Calculated properties

1. TlI (I4/mmm, no. 139), neutral Tl self-interstitial, biaxially strained by +1% in the (001) plane, cell of 32 atoms: HSE06 (remark: doubtful) net μ_spin per cell 1 μB
2. Al5Cu3Ru2 (C2/m, no. 12): PBEsol density of states N(E) averaged over approximately EF ± 0.4 eV 0.336 states/eV per atom
3. NiFe, (101) film, about 10 Å thick ({111} on the underlying cubic axes): PBEsol vacuum work function 5.02 eV
4. ordered GeS0.5Se0.5 (P21/m, no. 11): LDA CBM effective mass 0.17 m₀
5. ordered In0.75Ga0.25P0.5As0.5 (Cm, no. 8), (010) face, film thickness 6.2 Å: PBE (remark: doubtful: it includes the strain energy of another functional's geometry) surface energy γ 0.56 J/m^2
6. GeBiSbTe4, neutral Bi-on-Te antisite (next to 3 Bi) in a sheet, 28-atom host supercell: PBEsol calculated largest spacing between adjacent energy levels near the Fermi level 0.481 eV, calculated HOMO-LUMO energy gap ΔEHL 0.000 eV
7. Al2Ga2SbAs3 (Cmm2): PBEsol directional harmonic mean hole mass ⟨1/mh*⟩⁻¹ 0.113 m₀, Hill-averaged shear modulus GH 37.57 GPa, aggregate Young's modulus Y (VRH) 94.61 GPa, frequency of the highest optical mode at Γ in the computed cell 356.9 cm^-1, mixing energy relative to Al4SbAs3 and Ga4SbAs3 in the P-43m structure 3.990 meV per atom, isotropic Poisson ratio (VRH) 0.259
8. WSeTe (P63mc, no. 186), substitutional As impurity at the Te site, 1/8 substitution: PBE+D3(BJ) ΔE_sub 0.60 eV
9. B2PN (P-4m2): r2SCAN mixing energy relative to BN and BP in the F-43m structure 564.0 meV per atom
10. 3R-WS2, sheet, 1 ML: PBE+D3(BJ) E_f -0.86 eV atom⁻¹
11. CdBe3S3Se (R3m, no. 160), (11-20) face, film thickness 7.2 Å: PBEsol mean nearest-neighbor separation 2.128 Å, distance between the top and bottom atomic planes of the slab 6.921 Å, closest atom–atom distance 2.022 Å
12. hcp Ni (P63/mmc, no. 194), (0001) face, film thickness 12.1 Å: PBEsol vacuum work function 5.25 eV; vs measured: Ni (Fm-3m): work function = 5.04 eV
13. PdRuSi4 (R-3m, no. 166), (11-20) face, film thickness 4.0 Å: PBEsol density of states N(E) averaged over approximately EF ± 0.2 eV 0.310 states/eV per atom
14. ordered AlP0.25Sb0.25As0.5 (Cm, no. 8): PBE average volume per atom 24.4 Å³/atom
15. IrWO4 (Cmmm, no. 65), (100) face, film thickness 13.2 Å: PBE vacuum work function 5.65 eV
16. ZrO2 (Ccce, no. 68), neutral Zr-site vacancy, biaxially strained by +2% in the (110) plane, supercell of 24 atoms, zirconium-rich: PBEsol defect formation energy 16.41 eV
17. zinc-blende ZnS (F-43m): HSE06@PBE calculated minimum direct band gap 3.313 eV; vs measured: band gap = 3.7 eV (zinc blende)
18. ordered HfZrTa0.5Nb0.5N3 (Amm2, no. 38): MACE-MPA-0 (machine-learned potential) average volume per atom 11.7 Å³/atom
19. SnSi2Ge3 (P3m1, no. 156), (11-20) face, d_slab = 4.0 Å, hydrogen termination: PBE ionization potential (IP) 4.96 eV
20. MgCdSSe (P3m1), (11-20) surface, 6.3 Å film: PET-OMat-S (machine-learned potential) surface energy γ 0.38 J/m^2
21. ordered In0.5Ga0.5Se0.5Te0.5 (R3m, no. 160): PBEsol (remark: doubtful: it includes the strain energy of another functional's geometry) E_f -0.34 eV atom⁻¹
22. GeSb2Te4 (R3m, no. 160), sheet, 1 ML: LDA (remark: doubtful) ionization potential (IP) 4.82 eV
23. Ti5SiN8 (I-4, no. 82), neutral Ti-site vacancy (site 1 of 2), 28-atom simulation cell, with respect to the elemental phases: LAK (remark: doubtful: it includes the strain energy of another functional's geometry) defect formation energy 11.10 eV
24. GeO2, (001) film, thickness of about 9 Å, with substitution of the outermost O by S: rev-vdW-DF2 vacuum work function 4.82 eV